Calculated properties

- C-type (bixbyite) In₂O₃(111) without adsorbates, surface In atom (bonded to 4 O, and to 2 F of the adsorbate; 1.2 Å below the adsorbate-free surface's top heavy atom) beside reacted F2 (split into 2 × F (on In)), at a coverage of 0.56/nm²: r2SCAN+rVV10 (remark: other products may be lower) In-O bond length (min) 2.06 Å, maximum In–O bond length 2.25 Å, smallest r(In–F) to the adsorbed species 2.12 Å, longest In–F(ads) bond length 2.26 Å